Computed values

crystal  space group  system  method  remark  result
LaY2Cu  P4/mmm  (110) surface, 9.9 Å film  vdW-DF-C09  -  work function φ 2.31 eV
W3Al  No. 223  Cd substituting for Al, 1 in 8  BEEF-vdW  doubtful: it includes the strain energy of another functional's geometry  substitutional energy 2.63 eV
NbWGeSi3  P4mm  -  HSE06  -  density of electronic states g(E) within roughly 0.4 eV on either side of the Fermi level 0.198 states/eV per atom
Hg6SSe5  No. 5  I substituting for Se (site 2 of 3), 1 in 15  rVV10  -  calculated largest spacing between adjacent energy levels near the Fermi level 0.420 eV; calculated E_LUMO − E_HOMO 0.000 eV
LuAgTe2  No. 113  (1 0 0)-oriented surface, 13.7 Å film  r²SCAN  -  γ_surf 0.45 J/m^2
RaAg2SnSe4  No. 23  neutral antisite Se on the Sn sublattice, 32-atom cell, from the pure elements  TM  doubtful: it includes the strain energy of another functional's geometry  formation energy 2.67 eV
MgHg7S2Te6  No. 6  -  PET-OMat-S (machine-learned potential)  -  volume 34.6 Å3/atom
PbI2 (lead iodide)  No. 156  free-standing 2D crystal, 4 layers  MGGAC  -  valence band maximum below the vacuum level 6.67 eV
Ag3AsS4  I-42m  (100) surface, 8.4 Å film  PBEsol  -  electron affinity 5.16 eV
RbMnVBr6  No. 149  -  r²SCAN  doubtful: the run may have ended in a false, metastable or unconverged electronic or spin state  density of electronic states g(E) within roughly 0.2 eV on either side of the Fermi level 0.644 states/eV per atom; spin polarisation in the vicinity of the Fermi level 100 %
Ca2IrNi4Sb3  No. 21  As substituting for Sb (4-fold site), 1 in 9  LDA  -  density of electronic states g(E) within roughly 0.4 eV on either side of the Fermi level 0.850 states/eV per atom
PtTeCl2  No. 2  free-standing 2D crystal, 1 layer  TASK  -  electron affinity 5.22 eV